| Crystal | Functional | Remark | Result |
|---|---|---|---|
| Sr on AlGaSb2(110) | r2SCAN with HSE06 band edges | this method failed a lab check: a barrier's change between two contacts on one III–V crystal; this method failed a lab check: a barrier's change between two nitrides or other such compounds on Si or Ge | n-type Schottky barrier height 0.34 eV; p-type Schottky barrier height 0.51 eV |
| Ni2In3/Si(110) | r2SCAN with HSE06 band edges | this method failed its lab check | n-type Schottky barrier height 0.51 eV; p-type Schottky barrier height 0.61 eV |
| Fd-3m ScNi2(100) on Pnnm CuSe2(010) | r2SCAN+rVV10 | - | work of separation (WoS) 3.81 J m-2; shortest interatomic distance across the interface 2.28 Å; work function difference (ScNi2 minus CuSe2) -1.84 eV |
| rhombohedral LaAlO3(10-14)/cubic SnTe(110) | r2SCAN+rVV10 | - | work of separation (WoS) 0.61 J m-2; shortest interatomic distance across the interface 2.18 Å; interface dipole potential step ΔV -0.57 eV |